Computed values

MACE-MPA-0 (machine-learned potential) predicts that RhZr₂ (I4/mcm) has a volume of 20.2 Å³/atom. r²SCAN gives neutral V(C) (next to 3 Si and 1 Ti) in TiSiC₂ (P6₃mc) (pure-element reservoirs, 32-atom supercell) (remark: doubtful: it includes the strain energy of another functional's geometry) a defect formation energy of 2.52 eV. GGA-PBEsol predicts that Sb(Ta) (site 4 of 4) in Ta₈N₅ (P4/mmm) (6.25% Sb substitution) has a lattice constant a of 4.320 Å, a lattice constant c of 8.800 Å, a mean distance from the doped site to its 4 nearest neighbours of 2.296 Å and a change in volume per atom of 1.887 %. GGA-PBEsol predicts that InAlScYN₄ (Pmm2) has a mean distance from Al to its 6 nearest neighbours of 2.181 Å.